Computed values

Q: What does r²SCAN+rVV10 give for CuCeBaTeS2 (space group Cmcm, No. 63)?
A: The Cu–S nearest-neighbor distance is 2.33 Å, the Cu–Te nearest-neighbor distance is 2.65 Å, the Ce–S nearest-neighbor distance is 2.87 Å and the Ba–S nearest-neighbor distance is 3.18 Å.

Q: What does r²SCAN+rVV10 give for AlMgLa2Te5 (space group Cmc2_1, No. 36)?
A: The absolute value of the nuclear quadrupole coupling constant of aluminum is 2.95 MHz and the Al NQR frequency ν_NQR (highest line) is 0.839 MHz.